DFT results

LaTa3O9 [C2/m] | r²SCAN with spin–orbit coupling | r2SCAN E$_{g}$ w/ SOC: 2.81 eV [observed: LaTa3O9 (perovskite): band gap = 3.87 eV]
Fe$_{8}$SiO$_{12}$ [P2$_{1}$/m] | r²SCAN+U | m*$_{h}$,b: 3.9 m₀
Ba$_{3}$PbTa$_{2}$O$_{9}$ [P$\bar{3}$m1] | r2SCAN | CBM effective mass: 3.80 m₀
Zr$_{2}$ON$_{2}$ [P1] | r²SCAN shifted to the HSE06 gap | long-wavelength limit of the optical refractive index n$_{∞}$: 2.57 | high-frequency dielectric constant ε$_{∞}$: 6.59 | refractive index at a wavelength of 589 nm: 2.70 | long-wavelength birefringence: 0.042 | birefringence Δn at 589 nm: 0.054 | Abbe no.: 16
Er$_{5}$Tl$_{3}$ [I4/mcm] | r2SCAN | real part of the dielectric constant at a wavelength of 633 nm: -4.7 | imaginary part of the dielectric constant at a wavelength of 633 nm: 12
Ta$_{5}$Ru$_{6}$Cu [Immm] | r2SCAN | mean Bader basin volume V$_{Bader}$ of Ta: 13.0 Å^3 | mean Bader basin volume V$_{Bader}$ of Ru: 17.6 Å^3 | mean Bader basin volume V$_{Bader}$ of Cu: 11.8 Å^3
Ca$_{5}$Mg$_{2}$Ga$_{2}$ [Cmce] | r2SCAN | volume: 31 Å^3/atom
BaLa2F8 [C2/m] | r2SCAN | ⟨q$_{Bader}$⟩(Ba): 1.76 e | ⟨q$_{Bader}$⟩(La): 2.37 e | ⟨q$_{Bader}$⟩(F): -0.81 e
Zr$_{3}$S$_{4}$ [P$\bar{1}$] | r2SCAN | n(Zr 4d) per atom summed over filled states: 3.0 | n(S 3p) per atom summed over filled states: 4.6 | centre of gravity of the occupied S 3p states with respect to the Fermi energy: -4.83 eV
Sr$_{6}$Sb$_{2}$AsSe [P2$_{1}$/c] | r²SCAN+rVV10 | mean Bader basin volume V$_{Bader}$ of Sr: 23.6 Å^3 | mean Bader basin volume V$_{Bader}$ of Sb: 66.5 Å^3 | mean Bader basin volume V$_{Bader}$ of As: 48.5 Å^3 | mean Bader basin volume V$_{Bader}$ of Se: 44.3 Å^3
Ni$_{2}$B (dinickel boride) [C2/m] | r2SCAN | σ$_{abs}$/V for a small spherical nanoparticle in water at λ = 400–700 nm: 18 μm²/μm³ | σ$_{abs}$/V for a small spherical nanoparticle in water at λ = 700–1350 nm: 4.5 μm²/μm³
Zn2Sb [C2/m] | r2SCAN | CIELAB lightness L*: 87 | a*: 1 | color parameter b*: 0.00 | chroma in the CIE L*a*b* colour space: 2
Ni$_{2}$MnCl$_{6}$ [C2/m] | r²SCAN+U+rVV10 | minimum Ni–Cl interatomic distance: 2.40 Å | minimum Mn–Cl interatomic distance: 2.51 Å
Rb$_{2}$Cu$_{3}$InF$_{12}$ [C2/m] | r2SCAN | principal component of the electric field gradient at the rubidium site: -3.34 ×10²¹ V/m² | (V$_{xx}$ − V$_{yy}$)/V$_{zz}$ at the Rb site: 0.12 | Rb quadrupolar coupling magnitude: 10.8 MHz | highest nuclear quadrupole resonance frequency of rubidium: 5.41 MHz | principal component of the electric field gradient at the indium site: -10.3 ×10²¹ V/m² | (V$_{xx}$ − V$_{yy}$)/V$_{zz}$ at the In site: 0.97
NbWAl$_{6}$ [P4/mmm] | r2SCAN | C$_{11}$: 230 GPa | C$_{12}$: 138 GPa | C$_{13}$: 72.9 GPa | C$_{33}$: 295 GPa | C$_{44}$: 114 GPa | C$_{66}$: 150 GPa
BaAgCu2Cl6 [P-1] | HSE06 | calculated min. direct gap: 0.20 eV
MgCuGa [P$\bar{6}$2m] | r2SCAN (remark: metallic, and in good metals electrons carry most of the heat) | electronic contribution to the thermal conductivity at 300 K (Wiedemann–Franz law): 61 W m-1 K-1 | bulk modulus divided by modulus of rigidity: 1.90 | v$_{l}$: 4.97 km/s | transverse speed of sound: 2.76 km/s | mean sound velocity v$_{m}$: 3.08 km/s | Debye temp.: 368 K | minimal lattice thermal conductivity (k$_{min}$): 0.94 W m-1 K-1
CoNi$_{4}$Zn$_{3}$ [P4/mmm] | r2SCAN | mean Bader basin volume V$_{Bader}$ of Co: 10.7 Å^3 | mean Bader basin volume V$_{Bader}$ of Ni: 11.7 Å^3 | mean Bader basin volume V$_{Bader}$ of Zn: 11.1 Å^3
Sn$_{2}$Te$_{3}$ [Pnma] | r²SCAN+rVV10 | n(Sn 5s) per atom summed over filled states: 1.7 | centre of gravity of the occupied Sn 5s states with respect to the Fermi energy: -6.49 eV | n(Sn 5p) per atom summed over filled states: 2.1 | n(Te 5s) per atom summed over filled states: 1.8 | centre of gravity of the occupied Te 5s states with respect to the Fermi energy: -11.23 eV | n(Te 5p) per atom summed over filled states: 4.2
HfGeCl$_{6}$ [P$\bar{3}$1c] | r²SCAN+rVV10 | compression modulus: 16 GPa
La$_{3}$Pt$_{7}$B$_{2}$ [R$\bar{3}$m] | r2SCAN | compression modulus: 167 GPa
SrMg$_{6}$Zn$_{2}$ [P4/mmm] | r2SCAN | σ$_{abs}$/V for a small spherical nanoparticle in water at λ = 400–700 nm: 9.1 μm²/μm³ | σ$_{abs}$/V for a small spherical nanoparticle in water at λ = 700–1350 nm: 2.8 μm²/μm³
FeSc$_{2}$NpO$_{8}$ [Cmmm] | r²SCAN+U | volume: 12 Å^3/atom
Ca$_{2}$PdCu$_{3}$P$_{4}$ [P$\bar{4}$m2] | r2SCAN | σ$_{abs}$/V for a small spherical nanoparticle in water at λ = 400–700 nm: 21 μm²/μm³ | σ$_{abs}$/V for a small spherical nanoparticle in water at λ = 700–1350 nm: 8.1 μm²/μm³
Ge2Br3Cl [C2/m] | r²SCAN+rVV10 shifted to the HSE06 gap | index of refraction at 589 nm along a principal axis tilted 9° from a: 2.24 | refractive index at 589 nm approximately along c*: 2.42 | refractive index along the b axis at 589 nm: 2.47
HfCo$_{2}$SiB [I4mm] | r2SCAN | n(Hf 5d) per atom summed over filled states: 3.1 | centre of gravity of the occupied Hf 5d states with respect to the Fermi energy: -3.41 eV | n(Co 3d) per atom summed over filled states: 7.9 | centre of gravity of the occupied Co 3d states with respect to the Fermi energy: -2.30 eV | n(Si 3p) per atom summed over filled states: 2.9 | centre of gravity of the occupied Si 3p states with respect to the Fermi energy: -4.45 eV
Ag$_{3}$SnTe$_{3}$ [R$\bar{3}$], 119Sn Mössbauer parameters | r²SCAN+rVV10 | Sn isomer shift δ (vs. CaSnO$_{3}$ or SnO$_{2}$): 2.97 mm/s | quadrupolar splitting for Sn: -0.17 mm/s | principal component of the electric field gradient at the tin site: 2.03 ×10²¹ V/m² | (V$_{xx}$ − V$_{yy}$)/V$_{zz}$ at the Sn site: 0.00
Ba$_{4}$FeTa$_{10}$O$_{30}$ [Imm2] | r²SCAN+U | minimum Ta–O interatomic distance: 1.91 Å | minimum Fe–O interatomic distance: 2.20 Å | minimum Ba–O interatomic distance: 2.68 Å
NiPdGa [Pnma] | r2SCAN | volume: 13 Å^3/atom
Cu$_{5}$Au$_{6}$Zn [Immm] | r2SCAN | reflectance at 450 nm: 50 % | reflectance at 550 nm: 66 % | reflectance at 633 nm: 80 % | reflectance at 650 nm: 83 %
Sc$_{5}$Mg$_{4}$Hf [P4/mmm] | r2SCAN | n(Sc 3d) per atom summed over filled states: 2.0 | centre of gravity of the occupied Sc 3d states with respect to the Fermi energy: -1.00 eV | n(Hf 5d) per atom summed over filled states: 3.2 | centre of gravity of the occupied Hf 5d states with respect to the Fermi energy: -1.17 eV
C$_{2}$H$_{4}$CdN$_{8}$O$_{2}$ [P$\bar{1}$] | r²SCAN+rVV10 | ⟨q$_{Bader}$⟩(Cd): 1.37 e | ⟨q$_{Bader}$⟩(C): 1.08 e | ⟨q$_{Bader}$⟩(O): -1.26 e | ⟨q$_{Bader}$⟩(N): -0.44 e | ⟨q$_{Bader}$⟩(H): 0.64 e